{"compound": "SnAlMn", "space_group": "Pnma", "method": "DFT-PBEsol", "remark": "without LO-TO splitting", "ω_max(Γ) [cm^-1]": 375}
{"compound": "InRuMg", "space_group": "Pmmm", "method": "DFT-PBEsol", "remark": "without LO-TO splitting", "ω_max(Γ) [cm^-1]": 313}